[HSE06 (partly with r²SCAN force constants) + T-matrix] zinc-blende GeSi, N replacing Ge, ordered structure, neutral defect with 1 unpaired electron, N relaxed off-site (remark: not checked against measurements; leaves out scattering by the defect's spin or reorientation; from a small supercell, whose images affect the defect strongly; the real, disordered material conducts heat much less well): lowest resonant phonon-scattering frequency (sharp or broad, from the scattering phase shifts) = 4.8 THz
[PBEsol (partly with r²SCAN force constants) + T-matrix] wurtzite AlN in P63mc, interstitial Au, charge +1 (remark: not checked against measurements; the defect's scattering is probably a little low; a charged defect's resonance can depend on the cell's size; rough, as an atom is too loosely held to be harmonic): lowest resonant phonon-scattering frequency (sharp or broad, from the scattering phase shifts) = 0.85 THz
[HSE06 (partly with r²SCAN force constants) + T-matrix] 4H-silicon carbide in P6₃mc, #186, In replacing C, 4H, C(h) site, charge state +2, 3 unpaired electrons (remark: not checked against measurements; the defect's scattering is probably a little low; a charged defect's resonance can depend on the cell's size; leaves out scattering by the defect's spin or reorientation; from a small supercell, whose images affect the defect strongly): lowest resonant phonon-scattering frequency (sharp or broad, from the scattering phase shifts) = 2.9 THz
[HSE06 (partly with r²SCAN force constants) + T-matrix] zinc-blende gallium arsenide in F4̄3m, #216, Ni replacing Ga, charge q = 0, 2S = 3 (remark: not checked against measurements; leaves out scattering by the defect's spin or reorientation; from a small supercell, whose images affect the defect strongly): lowest resonant phonon-scattering frequency (sharp or broad, from the scattering phase shifts) = 1.3 THz